First-principles data

With DD-PBE0 on HSE06 geometries, we obtain for the Rh interstitial in 4H-carborundum (4H polytype, charge +1, spin 1, about C3v symmetry, nucleus: Si with 4 C at 1.86 to 1.95 Å and 1 Rh at 2.57 Å, 2.57 Å from the atom with the most spin, mean of 3 alike) (remark: the ground state is unsure) a ∫(ρ↑ − ρ↓) dV over the atom's Voronoi cell of 0.010 electrons.
With DD-PBE0 on HSE06 geometries, we obtain for F on O's site next to Nb on Hf's site in monoclinic HfO2 in P21/c (charge 0, spin 1, on the O site with 3 Hf at a mean 2.08 Å, about C1 symmetry, nucleus: Hf with 7 O at 2.02 to 2.26 Å, 3.92 Å from the atom with the most spin) a ∫(ρ↑ − ρ↓) dV over the atom's Voronoi cell of 0.011 electrons.